DFT results

| Formula | Space group | Functional | Result |
|---|---|---|---|
| SrAgAs | P63/mmc | GW (G0W0@HSE06) | quasiparticle weight at valence top 0.72; quasiparticle weight at conduction bottom 0.73 |
| Cd8Te7Se | #216 | GW (G0W0@r2SCAN) | quasiparticle weight at valence top 0.77; quasiparticle weight at conduction bottom 0.79; calculated band gap with spin-orbit coupling 1.35 eV |